Calculated properties

Zr3PtPdNiCd3 (space group P-62m) | MACE-MPA-0 (machine-learned potential) | incompressibility: 116 GPa
monoclinic Si₂H₈N₂ (space group P2₁/c, #14), 2 GPa | LDA | atomic volume: 8.2 Å³ per atom
trigonal ordered GaP₀.₃₇₅Sb₀.₆₂₅ (space group P3m1, #156) | r²SCAN | atomic volume: 25.5 Å³ per atom
Ga2AsSb (space group Amm2) | r²SCAN | formation energy: -0.31 eV/atom
cubic spinel CdIn₂O₄, 4 GPa | LDA | calculated smallest direct gap: 1.090 eV
Ge2N2O (space group Cmc21), +2.25% shear strain between [100] and [010] | r²SCAN | directionally averaged hole effective mass (harmonic mean): 1.405 m_0 | strain energy per atom: 0.952 meV/atom | shear stress τ: 1.029 GPa
hexagonal SrIr₂In₉ (space group P6/mmm, #191), ε_biax = -2.4% in the (11-20) plane | SG4 | density of electronic states g(E) within roughly 0.4 eV on either side of the Fermi level: 0.317 states/eV per atom
tetragonal BaPt₂Sb₂ (space group I4/mmm, #139) | SG4 | atomic volume: 24.4 Å³ per atom